First-principles data

r2SCAN predicts that delafossite PdCoO₂ has a density of states within about 0.4 eV of the Fermi level of 0.179 states/eV per atom. OFR2 predicts that a lead substitutional on aluminum (Pb(Al)) (next to 1 N) in In₃Al₂N₄As in Cm, no. 8 (1 in 6) has a density of states within about 0.4 eV of the Fermi level of 0.118 states/eV per atom.